isolated slab with 12 metal-atom layers built from bulk antipolar Pbca Hf$_{0.5}$Zr$_{0.5}$O$_{2}$ in the (011) orientation, clean slab, Hf and Zr on alternating planes, indexed to a 10.0 × 5.2 × 5.1 Å bulk cell by r2SCAN+rVV10 (remark: not checked against measurements) -> mean cation Bader charge Q$_{B}$ in cation layer 7 from the higher-vacuum-level side 2.67 e, mean cation Bader charge Q$_{B}$ in cation layer 8 from the higher-vacuum-level side 2.67 e, mean cation Bader charge Q$_{B}$ in cation layer 9 from the higher-vacuum-level side 2.67 e, mean cation Bader charge Q$_{B}$ in cation layer 10 from the higher-vacuum-level side 2.67 e, mean cation Bader charge Q$_{B}$ in cation layer 11 from the higher-vacuum-level side 2.65 e, mean cation Bader charge Q$_{B}$ in cation layer 12 from the higher-vacuum-level side 2.57 e